Task: estimate the PBE result for β-silicon nitride (space group No. 176).
Answer: energy relative to the P31c structure -0.24 meV/atom